compound  space group  functional  remark  result
MnPt6Al5  C2/m  r2SCAN  -  elastic stiffness constant C46 -0.6 GPa
LaYS3 (lanthanum yttrium sulfide)  P21/m  r2SCAN  -  elastic stiffness constant C46 -2.9 GPa
Fe5Ti3O12  P1  r2SCAN+U  -  elastic stiffness constant C45 -0.9 GPa; elastic stiffness constant C46 0.1 GPa; elastic stiffness constant C56 5.1 GPa
Nd2Zn17  R-3m  r2SCAN  -  elastic stiffness constant C11 177 GPa; elastic stiffness constant C12 56.7 GPa; elastic stiffness constant C13 43.0 GPa; elastic stiffness constant C33 188 GPa; elastic stiffness constant C44 61.3 GPa; elastic stiffness constant C14 -2.1 GPa
CaYON  P4/mmm  r2SCAN  -  elastic stiffness constant C11 295 GPa; elastic stiffness constant C12 75.5 GPa; elastic stiffness constant C13 69.3 GPa; elastic stiffness constant C33 270 GPa; elastic stiffness constant C44 103 GPa; elastic stiffness constant C66 108 GPa
FeTi3Sn2(PO4)6  P1  r2SCAN+U  -  elastic stiffness constant C24 -2.8 GPa; elastic stiffness constant C25 1.0 GPa; elastic stiffness constant C26 -0.5 GPa; elastic stiffness constant C34 -0.2 GPa; elastic stiffness constant C35 -0.8 GPa; elastic stiffness constant C36 -0.5 GPa
Sc6SiTe2  Pnma  r2SCAN  -  elastic stiffness constant C44 58.4 GPa; elastic stiffness constant C55 50.7 GPa; elastic stiffness constant C66 61.3 GPa
CrP4 (chromium tetraphosphide)  C2/m  r2SCAN  -  elastic stiffness constant C11 287 GPa; elastic stiffness constant C12 38.9 GPa; elastic stiffness constant C13 58.4 GPa; elastic stiffness constant C22 134 GPa; elastic stiffness constant C23 69.0 GPa; elastic stiffness constant C33 205 GPa
AlCrV2O6  R3  r2SCAN+U  -  elastic stiffness constant C11 380 GPa; elastic stiffness constant C12 178 GPa; elastic stiffness constant C13 156 GPa; elastic stiffness constant C33 358 GPa; elastic stiffness constant C44 88.2 GPa; elastic stiffness constant C14 -0.8 GPa
ZrNb4Mo  C2/m  r2SCAN  -  elastic stiffness constant C44 14.1 GPa; elastic stiffness constant C55 35.6 GPa; elastic stiffness constant C66 67.6 GPa; elastic stiffness constant C15 -6.8 GPa; elastic stiffness constant C25 -25.3 GPa; elastic stiffness constant C35 19.1 GPa
Mn6N  C2/m  r2SCAN  -  elastic stiffness constant C44 71.1 GPa; elastic stiffness constant C55 64.9 GPa; elastic stiffness constant C66 69.7 GPa; elastic stiffness constant C15 -8.6 GPa; elastic stiffness constant C25 16.4 GPa; elastic stiffness constant C35 0.1 GPa
HfZrTiNi4As4  Pm  r2SCAN  -  elastic stiffness constant C44 78.7 GPa; elastic stiffness constant C55 62.4 GPa; elastic stiffness constant C66 74.7 GPa; elastic stiffness constant C15 -4.0 GPa; elastic stiffness constant C25 -4.6 GPa; elastic stiffness constant C35 -11.0 GPa
Y5Fe2Te2  Cmcm  r2SCAN+rVV10  -  elastic stiffness constant C11 111 GPa; elastic stiffness constant C12 39.5 GPa; elastic stiffness constant C13 30.0 GPa; elastic stiffness constant C22 106 GPa; elastic stiffness constant C23 46.3 GPa; elastic stiffness constant C33 114 GPa
YTi2Co3  P4/mmm  r2SCAN  -  elastic stiffness constant C11 234 GPa; elastic stiffness constant C12 66.7 GPa; elastic stiffness constant C13 65.9 GPa; elastic stiffness constant C33 265 GPa; elastic stiffness constant C44 63.4 GPa; elastic stiffness constant C66 74.8 GPa
Co2Ni13  P-1  r2SCAN  -  elastic stiffness constant C45 39.8 GPa; elastic stiffness constant C46 -2.5 GPa; elastic stiffness constant C56 0.2 GPa
BaCa2YAu4  R-3m  r2SCAN  -  elastic stiffness constant C11 87.1 GPa; elastic stiffness constant C12 40.3 GPa; elastic stiffness constant C13 32.6 GPa; elastic stiffness constant C33 34.8 GPa; elastic stiffness constant C44 23.9 GPa; elastic stiffness constant C14 -2.8 GPa
HfNi4Au  F-43m  r2SCAN  -  elastic stiffness constant C11 326 GPa; elastic stiffness constant C12 153 GPa; elastic stiffness constant C44 107 GPa
Mg3HfPt12  P4/mmm  r2SCAN  -  elastic stiffness constant C11 307 GPa; elastic stiffness constant C12 171 GPa; elastic stiffness constant C13 171 GPa; elastic stiffness constant C33 300 GPa; elastic stiffness constant C44 117 GPa; elastic stiffness constant C66 119 GPa
BaPt2Cd4  P42/mnm  r2SCAN  -  elastic stiffness constant C11 102 GPa; elastic stiffness constant C12 58.0 GPa; elastic stiffness constant C13 65.7 GPa; elastic stiffness constant C33 121 GPa; elastic stiffness constant C44 29.5 GPa; elastic stiffness constant C66 26.7 GPa
MgTi6S12  C2/m  r2SCAN  -  elastic stiffness constant C11 56.7 GPa; elastic stiffness constant C12 18.9 GPa; elastic stiffness constant C13 31.8 GPa; elastic stiffness constant C22 151 GPa; elastic stiffness constant C23 33.4 GPa; elastic stiffness constant C33 110 GPa
Ti2MnPt  P4/mmm  r2SCAN  -  elastic stiffness constant C11 307 GPa; elastic stiffness constant C12 143 GPa; elastic stiffness constant C13 152 GPa; elastic stiffness constant C33 329 GPa; elastic stiffness constant C44 70.4 GPa; elastic stiffness constant C66 72.6 GPa
Sc4OsCl4  C2/c  r2SCAN  -  elastic stiffness constant C11 72.9 GPa; elastic stiffness constant C12 41.7 GPa; elastic stiffness constant C13 31.3 GPa; elastic stiffness constant C22 81.9 GPa; elastic stiffness constant C23 30.7 GPa; elastic stiffness constant C33 134 GPa
ZrAu3Al2  P63/mmc  r2SCAN  -  elastic stiffness constant C11 223 GPa; elastic stiffness constant C12 140 GPa; elastic stiffness constant C13 99.1 GPa; elastic stiffness constant C33 178 GPa; elastic stiffness constant C44 36.9 GPa
SrIrAl11  C2/m  r2SCAN  -  elastic stiffness constant C46 -9.3 GPa
YRuO4  P21/c  r2SCAN  elastically unstable  elastic stiffness constant C11 228 GPa; elastic stiffness constant C12 116 GPa; elastic stiffness constant C13 101 GPa; elastic stiffness constant C22 317 GPa; elastic stiffness constant C23 120 GPa; elastic stiffness constant C33 336 GPa
PrNiIn4  Cmcm  r2SCAN  -  elastic stiffness constant C44 29.3 GPa; elastic stiffness constant C55 50.9 GPa; elastic stiffness constant C66 38.8 GPa
Ca3Ga2  P4/mbm  r2SCAN  -  elastic stiffness constant C11 61.1 GPa; elastic stiffness constant C12 28.5 GPa; elastic stiffness constant C13 26.4 GPa; elastic stiffness constant C33 40.9 GPa; elastic stiffness constant C44 25.1 GPa; elastic stiffness constant C66 39.0 GPa
CrSiF6·4H2O  P21/c  r2SCAN+U+rVV10  -  elastic stiffness constant C44 10.9 GPa; elastic stiffness constant C55 27.1 GPa; elastic stiffness constant C66 16.9 GPa; elastic stiffness constant C15 -12.8 GPa; elastic stiffness constant C25 -3.9 GPa; elastic stiffness constant C35 -11.8 GPa
TiCoP  Pnma  r2SCAN  -  elastic stiffness constant C44 150 GPa; elastic stiffness constant C55 153 GPa; elastic stiffness constant C66 158 GPa
Zn2P4O12·8H2O  P-1  r2SCAN  -  elastic stiffness constant C24 0.5 GPa; elastic stiffness constant C25 4.9 GPa; elastic stiffness constant C26 -6.5 GPa; elastic stiffness constant C34 8.5 GPa; elastic stiffness constant C35 5.4 GPa; elastic stiffness constant C36 1.3 GPa
LaPd2Au  Pmma  r2SCAN  -  elastic stiffness constant C44 38.0 GPa; elastic stiffness constant C66 38.1 GPa
Ca2TaVO6  P-1  r2SCAN+U  -  elastic stiffness constant C11 278 GPa; elastic stiffness constant C12 133 GPa; elastic stiffness constant C13 98.2 GPa; elastic stiffness constant C22 296 GPa; elastic stiffness constant C23 100 GPa; elastic stiffness constant C33 354 GPa